Computed values

Al2 N10 in R-3m, No. 166 | r2SCAN | enthalpy of formation 0.18 eV/atom